Calculated properties

In2AlAs2Sb (space group Imm2) was studied in SevenNet-0 (machine-learned potential), where its E_form equals -0.24 eV/atom.